First-principles data

With GGA-PBEsol, we obtain for tetragonal CdSiN2 (I-42d) (at 8 GPa) a minimum optical phonon frequency ω_min at the Γ point (imaginary modes negative) of 128.8 cm^-1, an average lattice thermal conductivity at 300 K of 31.03 W m⁻¹ K⁻¹, a κ_lat ⊥ c at 300 K of 32.53 W m⁻¹ K⁻¹, a lattice contribution to the c-axis thermal conductivity at 300 K of 28.04 W m⁻¹ K⁻¹ and an isotropic average of the lattice thermal conductivity tensor at 300 K in the absence of isotopic disorder of 33.33 W m⁻¹ K⁻¹.

Calculations on rhombohedral B2NAs (R3m) (on the lattice of B2NP) with PET-OMat-S (machine-learned potential) (remark: without LO-TO splitting) yield a top zone-centre optical mode of 1149 cm^-1.

Calculations on orthorhombic ordered Sc0.8In0.2N (Immm) with GGA-PBEsol yield a Debye temperature Θ_D from the average sound velocity of 757.7 K.

With r²SCAN, we obtain for tetragonal Co2NiSi3 (P4/mmm) (remark: doubtful: it includes the strain energy of another functional's geometry) an E_f of -0.28 eV per atom.

Calculations on trigonal VZrHf2N4 (P3m1) with MACE-MPA-0 (machine-learned potential) yield an arithmetic mean of the Voigt and Reuss shear moduli of 136.6 GPa, a VRH Young's modulus of 345.0 GPa, a C11 of 439.4 GPa, a C12 of 141.7 GPa, a C13 of 131.8 GPa and a C33 of 493.9 GPa.

Calculations on rhombohedral ordered SnSe0.5S1.5 (R-3m) (+1.2% biaxial strain in the (0001) plane) with GGA-PBEsol (remark: doubtful) yield a static relative permittivity of 14.8.

Calculations on rhombohedral Ag2LaKI6 (R3) with GGA-PBEsol (remark: without LO-TO splitting) yield a top zone-centre optical mode of 135 cm^-1.

Calculations on trigonal Tl3ClBr2 (P-3m1) with GGA-PBEsol yield a minimum optical phonon frequency ω_min at the Γ point (imaginary modes negative) of 28.99 cm^-1, an average ε_∞ of 5.141 and a n_∞ (orientational average) of 2.267.

With HSEsol, we obtain for ThCr2Si2-type Ni2LaAs2 a calculated band-gap energy of 0.00 eV.

With GGA-PBEsol, we obtain for tetragonal Al2CS (I-42d) (remark: without LO-TO splitting) a top zone-centre optical mode of 762 cm^-1.

With MS0, we obtain for rhombohedral NiLi (R-3m) (on the lattice of MgNi) a near-Fermi-level density of states (DOS, window half-width ≈ 0.2 eV) of 0.394 states/eV per atom, a spin polarisation near the Fermi level of -30.93 % and a highest spin moment of any atom of 0.787 μ_B.

Calculations on CsKPdC2 (P3m1) with rev-vdW-DF2 (remark: without LO-TO splitting) yield a top zone-centre optical mode of 1809 cm^-1.

Calculations on orthorhombic phosphorus pentaselenide (Fdd2) with r2SCAN50 yield a calculated minimum vertical band gap of 5.207 eV.

Calculations on HfSnPtS6 (P312) with vdW-DF-cx (remark: doubtful: it includes the strain energy of another functional's geometry) yield an E_f of -0.84 eV per atom.

With GGA-PBEsol, we obtain for tetragonal PTO (P4mm) (+2% biaxial strain in the (110) plane) (remark: doubtful: two programs disagree under PBEsol) a lattice contribution to the c-axis thermal conductivity at 300 K of 3.093 W m⁻¹ K⁻¹. Measurements on unstrained PbTiO3 (P4mm) find a thermal conductivity of 2 W/(m K) (single crystal).

With LDA, we obtain for cubic Sr4As (Pm-3m) (remark: doubtful: the average over energy may be far from the value at the Fermi level itself, and can even change the other way) a near-Fermi-level density of states (DOS, window half-width ≈ 0.2 eV) of 1.108 states/eV per atom.